[HSE06 hybrid DFT] Sr2CN2F2 (P-3m1), -0.5% uniaxial strain along [1-100]: theoretical energy gap = 4.98 eV
[HSE06 hybrid DFT] Cd6 S3 Se2 Te1 (P3m1): theoretical energy gap = 0.76 eV
[DFT (PBEsol)] Sc2InN3 (Pmmm): theoretical energy gap = 0.65 eV
[PBEsol+DMFT] V5Mo (C2/m): theoretical energy gap = 0.00 eV
[DFT-LDA] Cu1 Pt4 (I4/m): theoretical energy gap = 0.00 eV
[DD-r2SCANH] Mg5 O6 Zn1 (P6̄m2), +1% biaxial strain in the (11-20) plane: theoretical energy gap = 5.97 eV
[HSE06 hybrid DFT] Cd1 Se4 Sn3 (P4/mmm): theoretical energy gap = 0.00 eV
[HSE06 hybrid DFT] ordered Sn₀.₂₅Ge₀.₅Si₀.₂₅S₂ (P4̄), on the lattice of SnGe2SiSe8: theoretical energy gap = 3.40 eV